Compound	Symmetry	System	Functional	Remark	Isotropic ¹⁷O HFCC [MHz]	A_dip(¹⁷O) (A∥ = A_iso + 2A_dip) [MHz]
monoclinic HfO2	P21/c	Hg on Hf's site, charge -3, spin 1/2, about C1 symmetry, nucleus: O with 3 Hf at 2.09 to 2.14 Å, 2.59 Å from the atom with the most spin	r2SCAN on HSE06 geometries	this charge is never the stable one; in a test radical the isotropic part was over 25% off the all-electron value	-44.8	-5.65